First-principles data

formula, space group, system, method, result, experiment
Nb2CN, R-3m, -2.25% biaxial strain in the (0001) plane, GGA-PBEsol, lattice constant a 3.051 Å; lattice constant c 62.55 Å; density 8.373 g/cm³; mean distance to the nearest neighbour 2.179 Å; shortest distance from C to its first shell of neighbours 2.173 Å; longest distance from C to its first shell of neighbours 2.206 Å, -
TiSiO₄, P2, -, GGA-PBEsol, volume 16.4 Å³/atom, -
Ni-Cu-Al compound NiCuAl₂, P4/mmm, -, r2SCAN meta-GGA, volume 12.3 Å³/atom, -
sphalerite ZnTe, -, -, DFT-LDA, electron effective mass 0.08 m_e, electron mass 0.12 m_e (weighted average over directions)
ScAl2N3, P3m1, +1% biaxial strain in the (0001) plane, revTPSS, "energy relative to the unstrained cell 2.472 meV/atom; mean in-plane stress, positive in tension 3.631 GPa", -
indium gallium aluminum nitride (InGaAl₂N₄), P4̄2m, -, GGA-PBEsol, lowest optical phonon at the zone centre (negative if imaginary) 152.9 cm⁻¹; mean electronic relative permittivity 5.712, -
HgZnSSe, Pmm2, -, HSE06 hybrid DFT, calculated smallest direct gap 1.150 eV, -
In2ScAlN4, Cm, -, PET-MAD-S 1.6 (machine-learned potential), formation energy -0.88 eV/atom, -